Relaxed structures from a DFT study of the reaction N2O* → NO* + N* on Mo(110) precovered with 4.5 N(CH3)2 per nm²

They can include metastable forms and reference structures, such as a clean host or a free molecule. Learned potentials proposed many of the starting structures, and made any amorphous part.

A slab (C10H30Mo64N5), relaxed in rev-vdW-DF2 with the first 32 atoms held:
109
Lattice="10.9074 0 0 -3.6358 10.2836 0 0 0 22.5" pbc="T T F"
Mo 0 0 6
Mo 2.727 0 6
Mo 5.454 0 6
Mo 8.181 0 6
Mo -0.909 2.571 6
Mo 1.818 2.571 6
Mo 4.545 2.571 6
Mo 7.272 2.571 6
Mo -1.818 5.142 6
Mo 0.909 5.142 6
Mo 3.636 5.142 6
Mo 6.363 5.142 6
Mo -2.727 7.713 6
Mo 0 7.713 6
Mo 2.727 7.713 6
Mo 5.454 7.713 6
Mo 0.909 1.285 8.226
Mo 3.636 1.285 8.226
Mo 6.363 1.285 8.226
Mo 9.089 1.285 8.226
Mo 0 3.856 8.226
Mo 2.727 3.856 8.226
Mo 5.454 3.856 8.226
Mo 8.181 3.856 8.226
Mo -0.909 6.427 8.226
Mo 1.818 6.427 8.226
Mo 4.545 6.427 8.226
Mo 7.272 6.427 8.226
Mo -1.818 8.998 8.226
Mo 0.909 8.998 8.226
Mo 3.636 8.998 8.226
Mo 6.363 8.998 8.226
Mo 7.266 2.589 10.447
Mo 9.99 2.576 10.448
Mo 5.435 7.723 10.441
Mo 1.839 10.274 10.446
Mo 4.559 10.275 10.437
Mo 1.795 2.586 10.467
Mo 4.518 2.598 10.481
Mo -1.804 5.13 10.455
Mo 0.938 5.111 10.482
Mo 3.655 5.125 10.456
Mo 6.378 5.133 10.453
Mo -0.035 7.749 10.483
Mo 2.692 7.742 10.47
Mo 8.165 7.73 10.478
Mo -0.873 10.246 10.491
Mo -3.609 10.255 10.472
Mo 0.936 1.275 12.532
Mo 3.636 1.264 12.54
Mo 6.354 1.304 12.529
Mo 9.095 1.308 12.535
Mo 1.81 6.444 12.531
Mo 4.516 6.432 12.52
Mo 7.29 6.391 12.536
Mo 8.2 3.852 12.61
Mo -0.892 6.414 12.552
Mo 5.47 3.814 12.682
Mo -0.005 3.905 12.702
Mo 3.652 8.968 12.671
Mo 6.312 9.018 12.655
Mo 2.746 3.86 12.896
Mo -1.895 9.011 12.931
Mo 0.917 9.012 12.935
N 1.203 3.711 14.507
N 4.322 4.054 14.506
N 7.313 8.815 14.538
N 2.581 9.27 14.525
H 6.241 1.169 14.62
H 4.43 6.219 14.642
N -0.506 8.839 14.604
H 1.211 1.571 14.695
H 7.62 6.676 14.717
H -0.743 6.705 14.801
H 10.329 0.515 14.99
H 1.3 5.761 14.985
H 3.114 0.613 15.073
H 4.322 2.016 15.053
H 2.588 7.248 15.146
C 6.468 0.254 15.218
C 1.04 2.492 15.295
C 4.521 5.293 15.255
C 7.182 7.548 15.263
C -0.519 7.611 15.403
H 7.521 0.332 15.543
C 4.48 2.997 15.511
C 1.098 4.802 15.479
H 6.124 7.345 15.489
C 2.819 8.241 15.546
C 6.835 9.834 15.491
C -0.526 9.928 15.586
H 0.027 2.443 15.735
H 5.526 5.301 15.717
H 5.501 3.015 15.946
H 0.083 4.846 15.923
H 0.445 7.44 15.905
H 3.878 8.243 15.876
H 5.857 9.528 15.911
H 5.824 0.366 16.113
H 1.78 2.435 16.119
H 3.769 5.414 16.059
H 7.723 7.569 16.23
H -1.29 7.667 16.19
H -1.431 9.877 16.218
H 3.761 3.132 16.344
H 1.821 4.662 16.307
H 0.348 9.869 16.26
H -3.378 9.962 16.346
H 2.2 8.428 16.448
